Calculated properties

monoclinic C$_{12}$H$_{24}$MnN$_6$O$_2$S$_4$ [P2$_1$/c] (at 2 GPa) was studied in r²SCAN+D3(BJ), where its maximum local spin moment equals 4.301 μB. orthorhombic Si$_5$Ge$_4$Sn [Imm2] was studied in GFN1-xTB (tight binding) (remark: without LO-TO splitting), where its top zone-centre optical mode equals 466 1/cm.